Sr₂Pd₅AuGa₂ [P4mm, no. 99] by GGA-PBEsol -> spectral reflectance at 589 nm 60.79 %, n at 589 nm 2.133, extinction coefficient at 589 nm 3.456, n at 193 nm 1.134, extinction coefficient at 193 nm 1.153
NiCdF₆ [R3̄, no. 148], Ag_{Cd}, 1 in 4 by GGA-PBEsol (remark: doubtful: two programs disagree under PBEsol) -> spectral reflectance at 589 nm 16.70 %, n at 589 nm 1.956
cubic perovskite barium ruthenate [Pm3̄m, no. 221] by GGA-PBEsol (remark: doubtful) -> spectral reflectance at 589 nm 15.22 %, n at 589 nm 2.141, extinction coefficient at 589 nm 0.485, n at 193 nm 1.766, extinction coefficient at 193 nm 1.079
Pt₄CoCuAl₆ [I4/mmm, no. 139] by r²SCAN-L -> spectral reflectance at 589 nm 51.22 %, n at 589 nm 2.702, extinction coefficient at 589 nm 2.908, n at 193 nm 1.956, extinction coefficient at 193 nm 1.922
Sn₃Si₂C [Cm, no. 8] by GGA-PBEsol -> spectral reflectance at 589 nm 67.63 %, n at 589 nm 3.104, extinction coefficient at 589 nm 4.638, n at 193 nm 0.897, extinction coefficient at 193 nm 2.194
In₂Ag₁₂AlGa [I4/mmm, no. 139] by GGA-PBEsol -> spectral reflectance at 589 nm 82.06 %, n at 589 nm 0.954, extinction coefficient at 193 nm 1.574
In₆GaBi [P4/mmm, no. 123] by GAM -> spectral reflectance at 589 nm 91.06 %, n at 589 nm 1.056, extinction coefficient at 589 nm 6.560, n at 193 nm 0.089, extinction coefficient at 193 nm 1.910
Hf₂TeS₃Cl₄ [Cm, no. 8] by HSE06+D3(BJ) -> spectral reflectance at 589 nm 18.55 %, n at 589 nm 2.513, extinction coefficient at 589 nm 0.000, n at 193 nm 2.006, extinction coefficient at 193 nm 1.177
Mn₃WO₆ [R3̄, no. 148], Ta_{W} (site 1 of 2), 1 in 4 by r²SCAN+rVV10 (remark: not the ground state) -> spectral reflectance at 589 nm 17.88 %, n at 589 nm 1.965, extinction coefficient at 589 nm 0.883, n at 193 nm 2.119, extinction coefficient at 193 nm 0.992
ZrTi₂Fe₂Cu [I4mm, no. 107] by GGA-PBEsol -> spectral reflectance at 589 nm 55.98 %, n at 589 nm 3.636, extinction coefficient at 589 nm 3.398, n at 193 nm 0.922, extinction coefficient at 193 nm 2.412
Sn₄S₄Te₃Se [Pm, no. 6] by rev-vdW-DF2 -> spectral reflectance at 589 nm 37.01 %, n at 589 nm 3.253, extinction coefficient at 589 nm 1.603, n at 193 nm 1.246, extinction coefficient at 193 nm 2.203
MgCd₃Te₄ [Pm3̄m, no. 221] by GGA-PBEsol -> spectral reflectance at 589 nm 42.58 %, n at 589 nm 4.611, extinction coefficient at 589 nm 0.798, n at 193 nm 1.280, extinction coefficient at 193 nm 2.260
HfSc₇As₄ [I4̄2m, no. 121] by MS-B86bl -> spectral reflectance at 589 nm 40.04 %, n at 589 nm 2.914, extinction coefficient at 589 nm 2.030, n at 193 nm 1.556, extinction coefficient at 193 nm 2.304
Cu₄Zn₂SnGeSe₈ [Amm2, no. 38] by r²SCAN -> spectral reflectance at 589 nm 24.76 %, n at 589 nm 2.793, extinction coefficient at 589 nm 0.680, n at 193 nm 2.393, extinction coefficient at 193 nm 1.884
MnP-type vanadium monosulfide by MS-B86bl -> spectral reflectance at 589 nm 52.19 %, n at 589 nm 3.198, extinction coefficient at 589 nm 3.022, n at 193 nm 2.381, extinction coefficient at 193 nm 1.778
WPt3 [P63/mmc] by GGA-PBEsol -> spectral reflectance at 589 nm 57.71 %, n at 589 nm 4.314, extinction coefficient at 589 nm 3.545, n at 193 nm 1.436, extinction coefficient at 193 nm 2.127
calcium ruthenium trioxide [Cmcm, no. 63] by rMS-RPBEl (remark: doubtful: the cells may be in different spin or electronic states, so their differences needn't come from the stated change) -> spectral reflectance at 589 nm 17.45 %, n at 589 nm 2.432, extinction coefficient at 589 nm 0.074
L12-ordered AgCu₃, V_{Ag}⁰, 32-atom cell by GGA-PBEsol -> spectral reflectance at 589 nm 66.66 %, n at 589 nm 1.245, extinction coefficient at 589 nm 3.146, n at 193 nm 1.074, extinction coefficient at 193 nm 1.387
SrAu₄In [F4̄3m, no. 216] by r²SCAN -> spectral reflectance at 589 nm 67.05 %, n at 589 nm 1.912, extinction coefficient at 589 nm 3.838, extinction coefficient at 193 nm 1.486
ilmenite-type magnesium metagermanate [R3̄, no. 148], W_{Mg}, 1 in 8 by GGA-PBEsol (remark: doubtful: the moment doesn't fit the electron count, so bands are partly filled on this k-mesh) -> spectral reflectance at 589 nm 9.437 %, n at 589 nm 1.753, extinction coefficient at 589 nm 0.405, n at 193 nm 2.228, extinction coefficient at 193 nm 0.664
PtBiAs [P2₁3, no. 198] by GGA-PBEsol (remark: doubtful) -> spectral reflectance at 589 nm 59.86 %, n at 589 nm 4.210, extinction coefficient at 589 nm 3.849
V4GaSi [P4/mmm] by GGA-PBEsol -> spectral reflectance at 589 nm 55.38 %, n at 589 nm 4.140, n at 193 nm 1.847, extinction coefficient at 193 nm 2.129